First-principles data

freestanding polar orthorhombic (Pmn2_1) HfO2 (100) slab with 12 cation layers, indexed on a 3.4 × 5.1 × 3.8 Å cell, bare by r²SCAN+rVV10 (remark: the same calculation in HSE06 missed its lab check; the k-mesh can miss a band edge) → ionization energy from the bulk VBM averaged over both surfaces 5.74 eV